Relaxed structures from a DFT study of interstitial O near the interface of amorphous HfO2 on amorphous InGa3Zn2O8

They can include metastable forms and reference structures, such as a clean host or a free molecule. Learned potentials proposed many of the starting structures, and made any amorphous part.

A periodic cell (Ga60Hf80In20O321Zn40, charge +2), relaxed in HSE06:
521
Lattice="11 11 0 -11 11 0 0 0 25.96" pbc="T T T"
O 6.238 8.443 0.007
O -4.826 8.459 0.022
Ga 0.878 4.851 0.127
Ga 0.856 15.824 0.151
O 0.661 1.35 0.413
O 0.683 12.315 0.409
Ga -9.218 9.362 0.549
Ga 1.772 9.416 0.538
O -6.757 11.031 0.649
O 4.257 11.022 0.664
O 4.485 5.856 0.786
O 4.468 16.771 0.767
O 0.502 19.053 0.826
O -0.716 5.858 0.884
O 0.387 8.188 0.864
O -7.581 8.478 0.922
O 3.387 8.5 0.897
Zn -6.369 12.945 0.915
Zn 4.743 12.907 0.983
In -1.19 13.234 1.036
O -0.811 16.868 0.959
In -1.237 2.466 1.097
O -3.158 9.765 1.255
O 7.705 10.011 1.293
O 1.793 5.534 1.632
O -3.832 5.859 1.685
Zn -3.924 7.921 1.74
Zn -3.533 11.603 1.665
Zn 7.282 11.898 1.669
O -3.795 13.776 1.726
O 1.785 16.453 1.666
O -3.783 16.928 1.682
Zn 7.023 8.098 1.781
In -1.122 9.656 1.826
In 9.781 9.867 1.826
Ga -6.498 9.788 2.031
O -9.959 10.364 1.961
O 1.075 10.382 1.992
Zn 5.688 15.585 2.038
Ga 4.457 9.81 2.088
O 6.196 13.634 2.134
Ga 0.437 6.76 2.229
Ga -9.593 12.309 2.156
Ga 1.379 12.29 2.197
O -7.843 13.07 2.215
O 3.104 13.051 2.201
Zn -5.373 15.956 2.207
Ga 0.523 17.754 2.244
O -5.041 14.013 2.321
O 0.589 3.037 2.419
In 3.375 6.84 2.444
O -1.957 7.683 2.416
O 0.37 13.953 2.428
O -2.023 18.87 2.397
O -2.118 3.737 2.536
O -1.622 11.713 2.503
O 9.353 11.895 2.469
O -2.699 14.329 2.485
Ga -2.118 16.921 2.515
In 3.471 17.774 2.479
Ga -2.14 5.618 2.557
Zn 2.584 3.89 2.725
Zn 2.659 14.869 2.666
O -5.123 11.13 2.829
O -5.784 8.103 2.867
O 5.178 8.112 2.859
O 5.74 11.088 2.969
O 1.646 7.834 3.139
O 1.708 18.841 3.138
O 4.123 5.022 3.422
O 4.231 15.895 3.371
O -0.43 5.777 3.541
O -7.603 10.198 3.455
O 3.332 10.168 3.512
O -0.456 16.71 3.474
Zn 7.532 13.892 3.615
Ga -9.45 9.673 3.72
Zn -6.962 12.034 3.737
Zn 4.037 12.031 3.714
Ga 1.516 9.619 3.759
Ga 0.136 4.072 3.907
Ga 0.188 15.05 3.912
O -0.657 9.543 3.994
O -0.749 20.693 3.983
O -9.81 11.759 4.082
O 1.136 11.79 4.12
O -2.834 6.01 4.329
O -2.807 17.145 4.303
Ga -4.247 10.656 4.357
Zn -2.908 13.774 4.428
In -1.94 7.893 4.538
Ga 6.703 10.72 4.465
In 10.084 11.812 4.509
O 1.892 15.214 4.53
O 1.852 4.301 4.605
In -0.905 11.585 4.566
In -2.037 19.106 4.565
Ga -5.517 7.894 4.701
Ga 5.35 7.942 4.725
O -3.882 8.907 4.668
O 7.014 8.95 4.684
O 3.428 6.982 4.928
O 8.017 11.985 4.942
O 3.409 17.828 4.859
O -0.97 14.071 5.014
O -0.765 2.963 5.054
O -2.962 11.849 5.088
O 6.583 14.549 5.103
O -4.388 14.686 5.103
Ga 3.385 5.131 5.201
Ga 3.466 16.003 5.159
O 3.671 12.984 5.278
O -7.328 13.053 5.267
O 1.615 20.275 5.55
Ga -3.811 5.168 5.584
O 1.59 9.34 5.624
Ga -3.795 16.314 5.575
O -5.114 6.443 5.702
O 5.875 6.522 5.726
O -5.332 11.208 5.735
O 5.849 11.299 5.982
In 1.917 12.243 6.048
In -9.109 12.351 6.013
Zn -5.909 13.975 6.145
Ga 2.72 18.96 6.09
Ga 2.742 8.084 6.202
Zn 5.065 13.879 6.203
O -6.467 8.64 6.289
O 4.552 8.748 6.372
O -1.277 7.903 6.49
O -1.288 18.984 6.477
O -0.176 0.363 6.562
O -0.155 11.362 6.604
Zn 0.047 20.361 6.69
Ga -0.58 3.423 6.821
O 4.064 4.575 6.834
Zn 0.013 9.314 6.782
Ga 7.457 12.129 6.772
Ga -0.53 14.501 6.814
O 4.076 15.525 6.836
Ga -3.903 11.684 6.941
Ga -6.377 10.339 6.984
Ga 4.75 10.427 7.136
O 1.101 13.75 7.234
O -0.4 16.267 7.18
O 1.038 2.696 7.336
O -3.06 5.171 7.286
O -0.465 5.168 7.3
O -3.009 16.22 7.261
Zn -5.351 7.221 7.406
Zn 5.646 7.301 7.438
O -8.019 11.037 7.354
O 3.033 11.03 7.418
O -4.66 13.262 7.512
O -1.922 2.337 7.586
Ga -1.873 6.591 7.641
O 6.324 13.33 7.6
Ga -1.855 17.659 7.62
O -1.762 13.477 7.713
O 2.042 18.459 7.709
O 2.031 7.441 7.752
O -2.574 10.696 7.781
O 8.314 10.772 7.772
O -3.596 7.616 8.225
O 7.41 7.668 8.223
O -5.018 10.506 8.213
Ga 9.913 11.657 8.199
Ga -1.108 11.772 8.196
Zn 0.912 5.904 8.323
Zn 0.934 16.923 8.298
O 5.799 10.418 8.616
In -3.306 14.601 8.643
In -3.324 3.613 8.713
O 0.446 9.772 8.696
O 0.418 20.824 8.664
Ga 4.193 4.712 8.761
Ga -3.49 9.373 8.836
Ga 4.192 15.668 8.778
O -6.455 6.672 8.881
O 4.54 6.688 8.901
Ga 7.46 9.43 8.855
Ga 2.211 10.35 8.931
Ga -8.793 10.364 8.895
Zn 1.761 2.685 9.041
Zn 1.759 13.678 8.987
O -7.239 13.912 9.147
O 3.754 13.875 9.141
O -0.804 6.889 9.241
Zn 5.478 12.546 9.207
Zn -5.593 12.676 9.165
O -0.784 17.905 9.221
Ga 2.869 18.419 9.429
Ga 2.851 7.405 9.482
O -7.473 9.216 9.499
O -4.984 15.65 9.488
O 2.378 5.466 9.61
O 3.464 9.191 9.605
O 5.988 15.645 9.556
O 2.38 16.481 9.588
Ga -0.263 8.685 10.043
O -9.056 11.793 9.969
O 1.919 11.81 9.957
O -1.127 11.981 10.05
O 9.903 12.002 10.028
Ga -0.263 19.705 10.016
O -2.047 9.301 10.142
O 8.955 9.33 10.121
O -3.859 13.078 10.078
O 7.173 13.069 10.125
In -4.69 6.643 10.177
In 6.327 6.641 10.185
O -4.607 8.908 10.388
O -2.144 15.171 10.448
O -2.15 4.176 10.464
O 6.43 8.837 10.477
O 1.348 7.813 10.631
O -6.223 11.668 10.64
O 1.393 18.882 10.588
Ga -1.463 5.878 10.715
Ga -6.18 9.87 10.75
Ga 4.877 9.891 10.693
O 1.111 14.174 10.729
Ga -1.448 16.873 10.684
O 1.129 3.155 10.782
O 4.805 11.708 10.774
Ga 8.316 11.946 11.022
Ga -2.732 11.955 11.005
Zn -10.526 11.449 11.13
Zn 0.463 11.447 11.13
O -2.887 6.879 11.16
In -7.695 12.992 11.21
In 3.294 13.009 11.189
O -2.856 17.866 11.16
Ga 1.848 4.813 11.426
Ga 1.846 15.817 11.397
Zn -3.726 14.505 11.571
Zn 7.268 14.48 11.608
O 3.537 4.006 11.703
O -0.034 5.322 11.71
Ga -3.082 8.835 11.663
Ga 7.955 8.816 11.673
O 3.539 15.032 11.672
O -0.018 16.346 11.681
O 0.093 20.597 11.841
O -5.904 6.684 11.864
O 5.098 6.658 11.864
O 0.101 9.597 11.854
In -0.71 14.144 12.017
In -0.698 3.146 12.067
O -3.378 10.704 12.182
O 7.699 10.693 12.207
O -6.48 9.356 12.434
O 4.537 9.37 12.398
Ga 4.732 5.048 12.534
Ga 1.145 8.028 12.512
O -2.63 13.1 12.491
O 8.395 13.1 12.514
Ga 4.73 16.062 12.523
Ga 1.148 19.039 12.49
O 0.018 1.282 12.823
O 2.111 6.305 12.831
O 0.01 12.301 12.82
O 2.115 17.333 12.811
O -8.142 11.945 12.929
O 2.826 11.96 12.917
O -4.776 15.098 12.977
O 6.227 15.13 12.992
Zn -5.292 8.025 13.217
Zn 5.706 8.046 13.187
O 1.295 14.734 13.312
O 1.275 3.708 13.359
O -0.401 7.402 13.419
O 7.61 8.246 13.359
O -3.399 8.266 13.35
O -0.398 18.414 13.401
Zn -0.59 10.421 13.465
Zn 10.399 10.408 13.467
Zn 3.461 10.23 13.623
Zn -7.559 10.21 13.67
O -1.294 4.202 13.83
O -1.28 15.193 13.795
Hf 0.256 5.514 13.893
Hf 0.254 16.525 13.857
Hf 1.592 1.926 14.115
O 2.123 8.608 14.058
Hf -3.583 11.797 14.084
Hf 7.433 11.796 14.099
Hf 1.588 12.965 14.091
O 2.109 19.618 14.061
O 4.305 5.234 14.374
O 4.297 16.246 14.365
Zn -2.062 7.497 14.517
Zn -2.073 18.465 14.523
Hf 3.193 6.917 14.716
O -2.067 10.678 14.704
O 8.942 10.673 14.731
O -5.257 13.01 14.717
O 5.751 13.027 14.721
Hf 3.176 17.923 14.709
O -6.077 7.926 14.978
O 4.936 7.928 14.967
Hf -5.266 15 15.05
O -10.451 10.78 15.052
O 0.53 10.764 15.065
Hf 5.725 15.014 15.057
O -4.867 10.603 15.27
O 6.135 10.613 15.269
O -2.511 13.124 15.324
O 8.498 13.123 15.345
O 1.672 5.676 15.377
O 1.663 16.673 15.352
O 3.303 10.583 15.521
O -7.938 13.438 15.502
O 3.054 13.455 15.494
O -3.68 5.041 15.625
O -0.911 5.934 15.637
O -7.709 10.579 15.555
O -3.673 16.04 15.586
O -0.92 16.936 15.6
O 0.442 2.167 15.772
Hf -1.866 4.083 15.826
O 0.434 13.166 15.755
Hf -1.867 15.08 15.793
O -3.026 7.892 16.139
Hf -1.047 11.834 16.092
Hf 9.965 11.837 16.107
Hf -6.379 11.965 16.123
Hf 4.612 11.977 16.107
Hf -9.439 9.443 16.172
Hf 1.586 9.442 16.151
O -3.037 18.875 16.155
Hf -4.824 8.843 16.429
Hf 6.177 8.849 16.421
O 2.728 7.673 16.598
O 2.708 18.669 16.599
O 0.012 8.096 16.717
O -0.003 19.084 16.708
O -5.576 14.943 17.039
O 5.402 14.945 17.049
O -0.04 15.101 17.042
O -0.033 4.09 17.067
Hf 0.686 6.184 17.089
Hf 1.836 13.97 17.149
Hf 0.678 17.177 17.065
Hf 1.85 2.971 17.157
O 5.496 7.174 17.548
O -0.907 10.373 17.495
O 10.143 10.361 17.489
O -5.5 7.174 17.563
O -5.024 12.202 17.612
O 5.946 12.191 17.613
O -2.55 4.248 17.745
Hf -1.857 8.473 17.738
O -2.547 15.271 17.71
Hf -1.859 19.479 17.737
Hf -4.148 5.593 17.82
Hf -4.145 16.611 17.799
O -1.453 1.807 17.887
O -6.06 9.71 17.904
O -3.513 9.659 17.901
O 4.958 9.692 17.919
O 7.505 9.69 17.889
O -8.842 10.051 17.916
O 2.162 10.076 17.892
O -1.461 12.832 17.865
O -7.478 12.854 17.886
O 3.494 12.852 17.881
O 2.19 4.811 18.013
O 2.172 15.811 18.002
Hf -7.309 8.069 18.43
Hf 3.699 8.064 18.43
O 1.085 1.754 18.564
O 1.048 12.761 18.563
O -2.747 6.817 18.677
O -2.753 17.838 18.685
Hf -5.702 13.825 18.801
Hf 5.273 13.813 18.799
Hf -0.927 3.62 18.912
O -0.232 5.729 18.924
Hf -0.94 14.642 18.889
O -0.241 16.752 18.903
O 1.67 7.483 18.981
O 1.67 18.501 18.994
Hf -4.584 10.917 19.194
Hf 6.407 10.912 19.203
Hf -0.911 11.425 19.233
Hf 10.077 11.386 19.25
Hf -8.306 11.476 19.307
Hf 2.669 11.478 19.311
O -4.909 15.753 19.425
O -0.858 8.388 19.538
O 6.113 15.714 19.452
O -0.86 19.43 19.544
O 3.853 6.438 19.667
O 3.843 17.42 19.653
O -4.074 13.091 19.813
O 6.907 13.066 19.799
Hf 1.792 5.593 19.917
Hf 1.785 16.612 19.907
O -6.35 11.918 19.984
O 4.621 11.92 19.986
O -7.718 9.396 20.094
O 3.277 9.403 20.08
O -2.626 10.79 20.086
O 8.36 10.784 20.109
O -10.211 10.779 20.186
O 0.778 10.755 20.161
O 0.759 3.862 20.324
O -2.105 4.5 20.315
O 0.73 14.895 20.323
O -2.132 15.517 20.269
O -1.098 2.044 20.442
Hf -1.529 6.485 20.447
O -1.127 13.075 20.449
O -6.788 14.422 20.436
O 4.181 14.427 20.423
Hf -1.535 17.492 20.437
Hf 0.97 8.743 20.491
Hf 0.972 19.76 20.502
O -4.857 9.717 20.886
O 6.144 9.727 20.919
O -8.594 12.556 21.133
O 2.352 12.583 21.133
Hf 4.755 5.313 21.157
Hf 4.731 16.31 21.169
O 0.421 6.759 21.271
O -2.949 7.651 21.318
Hf -3.381 14.258 21.282
Hf 7.561 14.269 21.259
O 0.405 17.782 21.265
O -2.931 18.672 21.337
Hf 0.599 2.23 21.498
Hf 0.56 13.294 21.525
O 2.683 5.567 21.737
O 2.655 16.589 21.737
Hf -2.907 9.606 21.751
Hf 8.102 9.62 21.796
Hf -6.613 9.029 21.856
Hf 4.376 9.036 21.853
O -0.727 9.417 21.9
O -0.735 20.47 21.924
O -4.38 4.908 21.999
O -5.724 7.161 22.005
O 5.293 7.165 22.025
Hf -6.759 12.978 21.981
Hf 4.206 12.989 21.973
O -4.361 15.898 21.989
O 2.299 8.415 22.113
O 2.279 19.424 22.137
O -6.716 10.945 22.528
O 4.242 10.953 22.518
O -4.752 13.133 22.529
O 6.21 13.153 22.511
O -1.869 16.693 22.502
O -1.875 5.737 22.554
O -2.316 2.775 22.886
Hf -3.789 6.682 22.949
O -2.282 13.776 22.925
O -6.748 14.937 22.9
O 4.221 14.957 22.887
Hf -3.772 17.674 22.945
Hf 1.656 6.752 23.049
O 0.517 3.414 23.104
O 0.495 14.456 23.147
Hf 1.622 17.76 23.055
O 0.441 0.91 23.233
O 0.411 11.934 23.228
O -3.918 8.736 23.405
O -2.348 10.725 23.414
O 7.156 8.72 23.47
O 8.671 10.736 23.489
Hf -0.335 10.127 23.682
Hf -0.339 21.139 23.726
Hf -1.287 4.283 23.779
Hf -1.329 15.329 23.85
O 0.407 8.205 23.966
O -6.782 8.895 24.004
O 4.239 8.923 24.009
O -7.812 12.682 24.023
O 3.18 12.708 24.008
O 0.319 19.191 23.957
O 3.109 6.331 24.41
Hf -3.877 13.156 24.396
Hf 7.096 13.245 24.397
O 3.071 17.332 24.41
O 0.306 5.77 24.455
O -5.236 5.967 24.491
O 5.777 5.953 24.502
Hf -7.061 10.83 24.546
Hf 3.941 10.86 24.546
O 0.29 16.777 24.531
Hf 1.298 2.141 24.666
Hf 4.16 4.477 24.746
O -4.895 11.285 24.728
O 6.084 11.335 24.706
Hf 1.296 13.136 24.659
Hf 4.124 15.479 24.75
O -2.572 17.658 24.745
O -2.63 6.841 24.784
O 1.92 10.349 24.948
O -2.951 4.005 24.956
O -9.089 10.303 24.96
O -2.972 14.913 25.02
Hf -3.479 9.866 25.067
Hf 7.492 9.954 25.113
Hf -0.804 7.348 25.325
Hf -6.415 7.446 25.362
Hf 4.609 7.466 25.359
O -1.38 9.412 25.384
O -5.563 13.99 25.428
O 5.423 14.038 25.411
Hf -0.828 18.363 25.376
O -0.312 3.483 25.502
O 2.351 3.806 25.459
O 2.325 14.796 25.47
O -1.394 20.423 25.515
O -0.342 14.468 25.556
Zn -3.745 5.527 25.773
O -2.707 12.197 25.846
Zn -3.765 16.468 25.788
O 8.222 12.379 25.884
